When tetragonal ordered Rb0.5K0.5HI2 in #97 is calculated with rSCAN (remark: doubtful: it includes the strain energy of another functional's geometry), the energy of mixing from KHI2 and RbHI2 in the I4/mcm structure is 2.196 meV/atom.